DFT results

| formula | system | functional | mean distance to the nearest neighbour [Å] | distance between the film's outermost nuclei [Å] | shortest distance between two atoms [Å] |
|---|---|---|---|---|---|
| beta-pentalithium aluminate(010) | 12.8 Å thin film | r²SCAN | 1.826 | 12.38 | 1.739 |